Task: estimate the HSE06 result for Se on the Sb site (site 3 of 4) in Ga8As3Sb5 (No. 38) (substitution level 1/10) (remark: doubtful).
Answer: substitution energy E_sub 0.14 eV

Q: What does r2SCAN-L give for W on the Ti site (8-fold site) in D88 pentatitanium trisilicide (substitution level 1/20) (remark: doubtful: it includes the strain energy of another functional's geometry)?
A: The substitution energy E_sub is 0.62 eV.

Q: What does HSE06 give for I on the Te site in MgZn3Se3Te (No. 156) (substitution level 1/4) (remark: doubtful: it includes the strain energy of another functional's geometry)?
A: The substitution energy E_sub is 1.52 eV.

Q: What does optB88-vdW give for Ir on the Cu site in Cu2Al3 (No. 164) (substitution level 1/12) (remark: doubtful: it includes the strain energy of another functional's geometry)?
A: The substitution energy E_sub is -2.52 eV.

Q: What does r2SCAN give for La substituting for Ca in BaSrCa2Pt (P2/m) (1 in 12)?
A: The substitution energy E_sub is -0.10 eV.

Task: estimate the LDA result for Sn on the Ga site in Sc2GaAl2N5 (No. 166) (substitution level 1/4) (remark: doubtful: it includes the strain energy of another functional's geometry).
Answer: substitution energy E_sub 1.87 eV

Q: What does PBEsol give for Pd on the Rh site in EuRhAl4Si2 (No. 123) (substitution level 1/4)?
A: The substitution energy E_sub is 0.56 eV.

Task: estimate the WC result for Pt on the Pd site (site 1 of 4) in Ca2Pd9Bi (No. 123) (substitution level 1/18) (remark: doubtful: it includes the strain energy of another functional's geometry).
Answer: substitution energy E_sub 0.26 eV